First-principles data

alpha-germanium, phosphorus on a lattice site (P$_{\mathrm{Ge}}$), 1 in 32 / optB86b-vdW / average DOS within approximately ±0.4 eV of the Fermi level 0.195 states/eV per atom
monoclinic ordered Sc$_{0.5}$Ga$_{0.25}$Al$_{0.25}$N [Pm, #6] / DFT-PBE / mean atomic volume 12.7 Å^3/atom
SnSi3Ge4 [C2] / PBEsol0 / computed widest gap in the density of states around E$_{F}$ 1.463 eV / computed gap between the highest occupied and lowest unoccupied levels 1.463 eV
(110) tetragonal V-Co-Cu-Al compound VCoCuAl surface [P4mm, #99], 3.9 Å film / DFT-PBE / mean NN distance 2.355 angstrom / extent of the slab's atomic coordinates along the surface normal 2.381 angstrom / minimum distance between any two atoms 2.209 angstrom
(110) cubic beryllium osmium silicide BeOs$_{2}$Si surface [Fm$\bar{3}$m, #225], 6.1 Å film / MACE-MPA-0 (machine-learned potential) / surface formation energy 2.29 J m⁻²
orthorhombic ordered Sn$_{0.25}$Si$_{0.75}$O$_{2}$ [Cmmm, #65], neutral hydrogen in an interstitial position (H$_{\mathrm{i}}$), 24-atom cell, from the pure elements / TPSS (remark: doubtful: it includes the strain energy of another functional's geometry) / E$_{f}$ 3.45 eV
trigonal ordered Sn$_{0.2}$Si$_{0.8}$C [P3m1, #156], bismuth-for-tin substitution (Bi$_{\mathrm{Sn}}$), 1 in 4 / DFT (r2SCAN) (remark: doubtful: it includes the strain energy of another functional's geometry) / substitutional energy 3.28 eV
(001) monoclinic Ga$_{2}$Al$_{2}$GeO$_{8}$ surface [C2/m, #12], 22.9 Å film / HSE06@PBE / computed energy gap 3.37 eV